DFT results

We ran DFT (r2SCAN) on CaFe2O4-type BaGd2O4 (calculated at 600 K) and found that its third- to second-order force ratio F3/F2 in percent at classical thermal displacements is 22, its percentage contribution of four-phonon processes to the scattering of heat-carrying phonons is 11 and its tunnelling contribution as a percentage of thermal conductivity is 22.
We ran DFT (r2SCAN) on MgZnS2 (P-4m2, no. 115) (calculated at 600 K) and found that its third- to second-order force ratio F3/F2 in percent at classical thermal displacements is 28, its percentage contribution of four-phonon processes to the scattering of heat-carrying phonons is 18 and its tunnelling contribution as a percentage of thermal conductivity is 2.
We ran DFT (r2SCAN) on Ag2Cr2SbS6 (C2/m, no. 12) (calculated at 600 K) and found that its third- to second-order force ratio F3/F2 in percent at classical thermal displacements is 24, its percentage contribution of four-phonon processes to the scattering of heat-carrying phonons is 24 and its tunnelling contribution as a percentage of thermal conductivity is 8.
We ran r²SCAN+U on CaFeO2 (P-421m, no. 113) (calculated at 300 K) and found that its third- to second-order force ratio F3/F2 in percent at classical thermal displacements is 18, its percentage contribution of four-phonon processes to the scattering of heat-carrying phonons is 5 and its tunnelling contribution as a percentage of thermal conductivity is 5.
When CaMnF6 (R-3) (at 300 K) is calculated with r²SCAN+U, the third- to second-order force ratio F3/F2 in percent at classical thermal displacements is 18, the percentage contribution of four-phonon processes to the scattering of heat-carrying phonons is 38 and the tunnelling contribution as a percentage of thermal conductivity is 22.
We ran DFT (r2SCAN) on E-type Ho2Si2O7 (Pnma, no. 62) (calculated at 300 K) and found that its third- to second-order force ratio F3/F2 in percent at classical thermal displacements is 13, its percentage contribution of four-phonon processes to the scattering of heat-carrying phonons is 4 and its tunnelling contribution as a percentage of thermal conductivity is 6.
We ran r²SCAN+rVV10 on BaSrAg2P2 (P-3m1, no. 164) (calculated at 600 K) and found that its third- to second-order force ratio F3/F2 in percent at classical thermal displacements is 29, its percentage contribution of four-phonon processes to the scattering of heat-carrying phonons is 19 and its tunnelling contribution as a percentage of thermal conductivity is 7.
When silver vanadium trioxide (R-3, no. 148) (calculated at 300 K) is calculated with DFT (r2SCAN), the third- to second-order force ratio F3/F2 in percent at classical thermal displacements is 16, the percentage contribution of four-phonon processes to the scattering of heat-carrying phonons is 14 and the tunnelling contribution as a percentage of thermal conductivity is 24.
We ran r²SCAN+U on CuMnTeO6 (P42nm, no. 102) (calculated at 600 K) and found that its third- to second-order force ratio F3/F2 in percent at classical thermal displacements is 21, its percentage contribution of four-phonon processes to the scattering of heat-carrying phonons is 7 and its tunnelling contribution as a percentage of thermal conductivity is 12.
We ran DFT (r2SCAN) on dysprosium orthoaluminate (Pnma, no. 62) (calculated at 600 K) and found that its third- to second-order force ratio F3/F2 in percent at classical thermal displacements is 17, its percentage contribution of four-phonon processes to the scattering of heat-carrying phonons is 9 and its tunnelling contribution as a percentage of thermal conductivity is 16.
We ran DFT (r2SCAN) on Y3ScO6 (R-3) (at 300 K) and found that its third- to second-order force ratio F3/F2 in percent at classical thermal displacements is 14, its percentage contribution of four-phonon processes to the scattering of heat-carrying phonons is 2 and its tunnelling contribution as a percentage of thermal conductivity is 4.
We ran DFT (r2SCAN) on CaRu2O6 (Pnma, no. 62) (calculated at 300 K) and found that its third- to second-order force ratio F3/F2 in percent at classical thermal displacements is 16, its percentage contribution of four-phonon processes to the scattering of heat-carrying phonons is 3 and its tunnelling contribution as a percentage of thermal conductivity is 7.
When InGa2MoO6 (C2/c, no. 15) (calculated at 600 K) is calculated with r²SCAN+U, the third- to second-order force ratio F3/F2 in percent at classical thermal displacements is 23, the percentage contribution of four-phonon processes to the scattering of heat-carrying phonons is 8 and the tunnelling contribution as a percentage of thermal conductivity is 5.
We ran DFT (r2SCAN) on Ba2ZnMoO6 (Fm-3m) (at 300 K) and found that its third- to second-order force ratio F3/F2 in percent at classical thermal displacements is 16, its percentage contribution of four-phonon processes to the scattering of heat-carrying phonons is 12 and its tunnelling contribution as a percentage of thermal conductivity is 9.
We ran DFT (r2SCAN) on Ti4GeSi7 (I212121, no. 24) (calculated at 600 K) and found that its third- to second-order force ratio F3/F2 in percent at classical thermal displacements is 21, its percentage contribution of four-phonon processes to the scattering of heat-carrying phonons is 9 and its tunnelling contribution as a percentage of thermal conductivity is 13.
When LaEr3S6 (P21/m, no. 11) (calculated at 600 K) is calculated with DFT (r2SCAN), the third- to second-order force ratio F3/F2 in percent at classical thermal displacements is 24, the percentage contribution of four-phonon processes to the scattering of heat-carrying phonons is 8 and the tunnelling contribution as a percentage of thermal conductivity is 15.
When perovskite gadolinium orthogallate (calculated at 600 K) is calculated with DFT (r2SCAN), the third- to second-order force ratio F3/F2 in percent at classical thermal displacements is 20, the percentage contribution of four-phonon processes to the scattering of heat-carrying phonons is 10 and the tunnelling contribution as a percentage of thermal conductivity is 20.
When Ge7Si9 (Pm) (at 300 K) is calculated with DFT (r2SCAN), the third- to second-order force ratio F3/F2 in percent at classical thermal displacements is 14 and the percentage contribution of four-phonon processes to the scattering of heat-carrying phonons is 5.
When SrGa4O7 (Pmn21, no. 31) (calculated at 300 K) is calculated with DFT (r2SCAN), the third- to second-order force ratio F3/F2 in percent at classical thermal displacements is 17, the percentage contribution of four-phonon processes to the scattering of heat-carrying phonons is 16 and the tunnelling contribution as a percentage of thermal conductivity is 34.
When ZrCuSiAs-type LaMnAsO (calculated at 300 K) is calculated with DFT (r2SCAN), the third- to second-order force ratio F3/F2 in percent at classical thermal displacements is 17, the percentage contribution of four-phonon processes to the scattering of heat-carrying phonons is 6 and the tunnelling contribution as a percentage of thermal conductivity is 1.
We ran r²SCAN+rVV10 on NaHoSe2 (R-3m, no. 166) (calculated at 300 K) and found that its third- to second-order force ratio F3/F2 in percent at classical thermal displacements is 21, its percentage contribution of four-phonon processes to the scattering of heat-carrying phonons is 12 and its tunnelling contribution as a percentage of thermal conductivity is 3.
We ran DFT (r2SCAN) on Zn2SeS (R3m, no. 160) (calculated at 600 K) and found that its third- to second-order force ratio F3/F2 in percent at classical thermal displacements is 28, its percentage contribution of four-phonon processes to the scattering of heat-carrying phonons is 23 and its tunnelling contribution as a percentage of thermal conductivity is 2.
When BaZrTeO6 (P-31c, no. 163) (calculated at 300 K) is calculated with DFT (r2SCAN), the third- to second-order force ratio F3/F2 in percent at classical thermal displacements is 14, the percentage contribution of four-phonon processes to the scattering of heat-carrying phonons is 7 and the tunnelling contribution as a percentage of thermal conductivity is 6.
When BaGeTeO6 (P-31c, no. 163) (calculated at 600 K) is calculated with DFT (r2SCAN), the third- to second-order force ratio F3/F2 in percent at classical thermal displacements is 17, the percentage contribution of four-phonon processes to the scattering of heat-carrying phonons is 9 and the tunnelling contribution as a percentage of thermal conductivity is 9.